Compound & Symmetry & Theory & Remark & AuInTe₂–AuInSe₂ mixing energy (P1 endmembers as reference) [meV/atom] \\
\hline
In₂Au₂Te₃Se & P1 & LDA & doubtful: it includes the strain energy of another functional's geometry & 6.182 \\